Simulation summary

Task: estimate the sX-LDA result for rhombohedral CdGa2AsPO7 (R3).
Answer: calculated direct gap E_g,dir 3.544 eV